formula; case; theory; avg. Ru-N bond length, deposit–substrate [angstrom]; avg. Si-N bond length, deposit–substrate [angstrom]
CsCl-type RuSi(110) carrying a lone N adsorbate in every surface cell; surface area per cell: 96 Å²; r2SCAN; 1.99; 1.71